{"compound": "Y5ScN6", "space_group": "C2/m", "system": "P_{N} (site 2 of 2), substitution level 1/24", "method": "PET-OMat-S (machine-learned potential)", "ΔE_sub [eV]": 2.11}
{"compound": "Cd2Zn5S5Se2", "space_group": "R3m", "system": "Sb_{Se} (next to 1 Cd and 3 Zn), 12.5% Sb substitution", "method": "vdW-DF-C09", "remark": "doubtful: the moment doesn't fit the electron count, so bands are partly filled on this k-mesh", "net magnetic moment of the simulation cell (spin only) [μ_B]": 0.555, "largest on-site spin moment [μ_B]": 0.256}
{"compound": "Pt10ZnHgAl4", "space_group": "Immm", "method": "r²SCAN", "average volume per atom [Å³ per atom]": 15.0}
{"compound": "Ti2NiAl3(10-10) surface", "space_group": "P6_3/mmc", "system": "13.2 Å thick film", "method": "HSE12s", "net magnetic moment μ [μ_B/atom]": 0.50}